DFT results

- methylated amorphous SiO2 (a model of SiOCH), with 2.8 Si-CH3 and 1.4 OH per nm², reaction OH* + nPrCOOH → C4H7O2* + H2O (nPrCOOH = butanoic acid), 1.45 nm² cell, gas at 10 Pa: transition-state theory on r2SCAN+rVV10 (remark: this method missed its lab check on sticking probabilities; one patch of a glass that a learned potential made; the slab may have a lower form) Arrhenius activation energy of the reaction from the adsorbed state (250 °C) 0.74 eV, log10 of the prefactor of the reaction from the adsorbed state in s⁻¹ (250 °C) 12.1, log10 of the rate constant of the reaction from the adsorbed state in s⁻¹ (250 °C) 5.0, log10 of the reverse rate constant in s⁻¹ (250 °C) 8.7, log10 of the reaction probability per collision (250 °C) -4.6